r²SCAN predicts that Pd5Pt6Sb [Immm] has a σ_abs/V for a small spherical nanoparticle in water at λ = 400–700 nm of 15 μm²/μm³ and a σ_abs/V for a small spherical nanoparticle in water at λ = 700–1350 nm of 3.1 μm²/μm³.